Simulation summary

[r2SCAN+D3(BJ)] Rb₂KRhF₆(110) [Fm3̄m], thickness t = 12.6 Å: electron affinity = 2.39 eV
[TM] perovskite YScO₃(001), thickness t = 5.4 Å: electron affinity = 2.69 eV
[r²SCAN] CaAg₂GeS₄(100) [I222], thickness t = 6.8 Å: electron affinity = 4.21 eV
[PBEsol+D3] BaLaNO(112̄0) [R3m], thickness t = 9.4 Å: electron affinity = 1.30 eV
[mBEEF] Cu2O3 [Fdd2], (110) surface, 11.2 Å film: electron affinity = 7.37 eV
[GGA-PBEsol] Ba₂Zn₂SiSn(112̄0) [P6̄m2], thickness t = 4.5 Å: electron affinity = 2.64 eV
[HISS] Ba2Se3 [P-1], (010) surface, 9.8 Å film: electron affinity = 1.59 eV
[PBEsol+D3] Hg₅SeTe₄(010) [Cm], thickness t = 4.6 Å: electron affinity = 3.60 eV
[r2SCAN+D3(BJ)] In2Ga3AsSb4 [R3m], (11-20) surface, 6.6 Å film: electron affinity = 4.47 eV
[HISS] cubic K₂GeF₆(110), thickness t = 8.7 Å: electron affinity = 1.50 eV
[GGA-PBEsol] Sc₂In₃N₅(112̄0) [R3m], thickness t = 7.0 Å: electron affinity = 3.58 eV
[r²SCAN] GdZnPO(112̄0) [R3̄m], thickness t = 7.8 Å: electron affinity = 2.65 eV
[r2SCAN+rVV10] LaMnSbO₆(112̄0) [P312], thickness t = 10.2 Å: electron affinity = 4.78 eV
[HSE] Pb2Ti3O8 [C2/m], (110) surface, 16.0 Å film: electron affinity = 2.46 eV
[r²SCAN] Ti₅Se₄(001) [I4/m], thickness t = 3.4 Å: electron affinity = 3.68 eV
[r²SCAN] ScBiSe3 [P21/m], (010) surface, 5.9 Å film: electron affinity = 4.14 eV
[GGA-PBEsol] LiTl₂GaF₆(112̄0) [P3̄m1], thickness t = 8.8 Å: electron affinity = 2.48 eV
[rSCAN] MgSbSe2I [C2/m], (100) surface, 19.8 Å film: electron affinity = 4.55 eV
[HISS] MgCd₄S₃Se₂(112̄0) [R3m], thickness t = 4.2 Å: electron affinity = 3.35 eV
[HSE] RbHgSbSe₃(001) [P2₁/c], thickness t = 12.6 Å: electron affinity = 2.67 eV
[HSE] KBiS₂(101̄0) [P3̄m1], thickness t = 14.0 Å: electron affinity = 3.29 eV
[HISS] Mg₂TaN₃, (100)-oriented film, thickness ≈ 10 Å, indexed as {11-20} in the underlying hexagonal cell: electron affinity = 1.51 eV
[MS1] K₂HgSnSe₄(001) [I4̄2m], thickness t = 10.4 Å: electron affinity = 5.31 eV
[TASK] FeSeS [P21/c], (010) surface, 11.0 Å film: electron affinity = 3.99 eV